crystal & case & theory & remark & result \\
\hline
hydroxylated monoclinic HfO2(001), 7.6 bridging OH groups per square nanometre & recoil ejection of O from the surface, kick along the outward normal to the O atom, which has 3 O-Hf bonds to the surface and lies 2.22 Å below the highest atom, 1.06 nm² cell at 0 K & DFT (r2SCAN) & not checked against measurements & unrelaxed binding energy of O (cost of removal as a neutral atom, all atoms fixed) 9.90 eV \\
(100) surface of TiN, initially bare, where 5.6 N per nm² are each replaced by 3 F & recoil ejection of F from the surface, kick along the outward normal to the F atom, which has 3 F-Ti bonds to the surface and lies 2.81 Å below the highest atom, 0.71 nm² cell at 0 K & DFT (r2SCAN) & not checked against measurements & unrelaxed binding energy of F (cost of removal as a neutral atom, all atoms fixed) 6.70 eV \\
Si(110) with singly terminated top-layer atoms (7.2 per nm² carrying F instead of H, any others keeping H) & recoil ejection of SiF from the surface, kick along the outward normal to the group SiF as a whole, which has 3 Si-Si bonds to the surface and whose Si lies 1.33 Å below the highest atom, 1.25 nm² cell at 0 K & PBEsol on r2SCAN geometries & the same calculation in r2SCAN missed its lab check on differences between elements' cohesive energies & rigid separation energy of neutral SiF from the surface (no atoms relaxed) 6.39 eV \\
(111)-oriented copper with 4.6 × 10¹⁴ hydrogen atoms/cm² added to its bare surface & recoil ejection of Cu from the surface, kick along the outward normal to the Cu atom, which has 9 Cu-Cu and 2 Cu-H bonds to the surface and lies 0.91 Å below the highest atom, 0.66 nm² cell at 0 K & r2SCAN+rVV10 on r2SCAN geometries & the same calculation in r2SCAN missed its lab check on differences between elements' cohesive energies & unrelaxed binding energy of Cu (cost of removal as a neutral atom, all atoms fixed) 5.23 eV \\